DFT results

Compound, Space group, Case, Method, Remark, Result, experimental value
HfZr2Pt4As4, I-42m, -, r²SCAN, -, conduction-band effective mass 0.14 mₑ, -
RhCuCo4Ti2, P4/mmm, external pressure of 2.5 GPa, PBEsol, -, calculated band gap E_g 0.00 eV, -
B2 MnNi, -, +1% biaxial strain parallel to (001), PBEsol, -, volumetric mass density 7.978 g/cm^3; mean distance to the closest neighbouring atom 2.486 Å; minimum first-shell distance around Ni 2.486 Å; longest Ni–neighbour distance in the first coordination sphere 2.486 Å; (001) out-of-plane strain -1.865 %, -
WSe3O12, C2, +2% uniaxial deformation along [001], HSE06, -, calculated band gap E_g 1.52 eV, -
WMoC2, P-6m2, -, HSE06, -, calculated band gap E_g 0.00 eV, "band gap 0 eV (hexagonal, a metal, no gap)"
BiMg2KNaSb, Aem2, -, PET-MAD-S 1.6 (machine-learned potential), -, bulk modulus B 23 GPa, -
Sn3Hf2S6Se4, P3m1, external pressure of 3 GPa, LDA, -, conduction-band effective mass 0.44 mₑ, -
Co5Ir, P-62m, -, HSE06, -, calculated band gap E_g 0.00 eV, -
C6H18B3Cl6N3Ge3, R3c, -, DD-RSH-CAM, -, calculated band gap E_g 8.24 eV, -
AuNi3Hf4, Pm, -, HSE06, -, calculated band gap E_g 0.00 eV, -
Ag2GeS2Te, Imm2, -, MS1, doubtful: it includes the strain energy of another functional's geometry, E_form -0.15 eV/atom, -
Cu4Cd3GeBi4, P-43m, -, PET-OMAD-S (machine-learned potential), -, E_form 0.09 eV/atom, -
Sn3Si5C8, P3m1, external pressure of 1 GPa, r²SCAN+rVV10, -, atomic volume 13.0 Å^3/atom, -
RuAsSe, P21/c, -, HSE06, -, atomic volume 17.2 Å^3/atom, -
antifluorite Rb2O, -, -, LDA, -, calculated band gap E_g 1.66 eV, -
InZnLiSe3, Cm, -, PBEsol0, -, "calculated direct gap E_g,dir 2.861 eV", -